DFT results

Q: What does r2SCAN molecular dynamics give for the recoil ejection of SiF3 from the surface of clean Si(100)-p(2×2) buckled-dimer surface after addition of 6.8 HF per nm² (kick along the outward normal to the group SiF3 as a whole, which has 1 Si-Si bond to the surface and whose Si lies 1.17 Å below the highest atom, 1.18 nm² cell at 0 K, one trajectory after a recoil of 4.895 eV)?
A: The sum of the sphere-projected local magnetic moments on the SiF3 at 16.3 fs is 0.00 μ_B, the sum of the sphere-projected local magnetic moments on the SiF3 at 34.3 fs is 0.00 μ_B, the sum of the sphere-projected local magnetic moments on the SiF3 at 53.8 fs is 0.00 μ_B, the sum of the sphere-projected local magnetic moments on the SiF3 at 82.3 fs is 0.00 μ_B and the sum of the sphere-projected local magnetic moments on the SiF3 at 122.8 fs is 0.41 μ_B.